DFT results

ZrN (#194) by DFT-r2SCAN -> density of states within about 0.4 eV of the Fermi level 0.257 states/eV per atom